Calculated properties

the Ni-Cu-Al-In compound Ni2Cu2AlIn2 in No. 38 was studied in optPBE-vdW (remark: doubtful: it includes the strain energy of another functional's geometry), where its ΔH_mix relative to Ni2Cu2Al3 (I4mm) and Ni2Cu2In3 (I4mm) equals 45.82 meV per atom.